Q: What does r²SCAN give for WNiRh6 [C2/m, no. 12]?
A: The ρλ along the worst axis is 8.84 ×10⁻¹⁶ Ω m² and the transport spin polarization Pt is -16 %.

Q: What does r²SCAN give for LaMgNiSn2 [P4/nmm, no. 129]?
A: The ρλ along the worst axis is 71.5 ×10⁻¹⁶ Ω m².

Task: estimate the r²SCAN result for La3RhPd [P-1].
Answer: ρλ along the worst axis 30.1 ×10⁻¹⁶ Ω m²

Q: What does r²SCAN give for LaTa2N4 [Cmcm]?
A: The ρλ along the worst axis is 131 ×10⁻¹⁶ Ω m².